{"compound": "Pd5Ni7", "system": "(100) film, about 12 Å thick ({10-12} on the underlying hexagonal axes), with Pt for the outermost Pd", "method": "HSE06", "density of states within about 0.2 eV of the Fermi level [states/eV per atom]": 0.330, "spin polarisation near the Fermi level [%]": -31.28, "largest spin moment on one atom [μB]": 1.395}